Calculated properties

hydroxylated monoclinic HfO2 (001) facet with 7.6 μ-OH groups per nm², N atom (bonded to 2 H and N, and to Hf of the surface) of intact adsorbed N2H4, surface coverage 0.95 nm⁻² by HSE06 ΔSCF on r2SCAN+rVV10 geometries (remark: not checked against measurements) -> core-level N 1s binding-energy shift (relative to N bonded to 2 H and N in gaseous N2H4) 0.37 eV